Computed values

At the WC level, CaMg₃Se₄ (Pm-3m) shows a mixing enthalpy with respect to Fm-3m MgSe and Fm-3m CaSe of 44.49 meV per atom.